Calculated properties

We ran ωB97X-D3(BJ) on the transition state of the gas-phase addition Mo((CH3)3CN)2Cl2 + SiH4 → MoH(SiH3NC(CH3)3)((CH3)3CN)Cl2 (reaction path with spin multiplicity 1) and found that its distance between the Si and H atoms of the bond being broken is 1.66 Å, its Si-H Mayer bond order (breaking bond) is 0.49, its incipient Mo–H bond distance is 1.90 Å, its forming-bond Mo-H Mayer BO is 0.41, its incipient Si–N bond distance is 2.01 Å and its forming-bond Si-N Mayer BO is 0.57.
When the intermediate in the aqueous oxidation of the Si-H bond of SiH2(NH2)-H (a cluster model of hydrogen-rich nitride or polysilazane) by peracetic acid (3 further explicit waters, etchant at 1 mol/L, multistep oxidation; at this point: adduct) is calculated with B3LYP-D4/C-PCM, the Si(central)–H(leaving) bond length is 1.481 Å, the d(Si–O) of the new bond is 1.839 Å and the angle between the newly formed bond and the leaving-group bond is 95 °.
We ran B3LYP-D4/C-PCM on the transition state in the aqueous oxidation of the Si-H bond of Si(SiH3)3-H (a cluster model of silicon) by H2O2 (6 further explicit waters, etchant at 1 mol/L, one-step oxidation; at this point: Si-O forms, H-O forms, Si-H breaks and O-O breaks) and found that its Si(central)–H(leaving) bond length is 1.548 Å, its magnitude of the imaginary vibrational frequency is 561 cm⁻¹, its Si···O distance for the bond being formed is 1.875 Å and its entering group–reaction centre–leaving group angle is 62 °.
When SiH₂I₂ + HBr → SiHBrI₂ + H₂ (gas-phase protonolysis) is calculated with ωB97X-D3(BJ), the r(Si–H) of the reacting bond in the first reactant is 1.48 Å, the MBO(Si–H) for the reacting bond in the first reactant is 0.94, the Hirshfeld partial charge on the Si atom of the first reactant is 0.24 e, the separation between the H and Br atoms of the second reactant's reacting bond is 1.42 Å and the Mayer's bond order for the reacting hydrogen-bromine bond in the second-listed reactant is 0.99.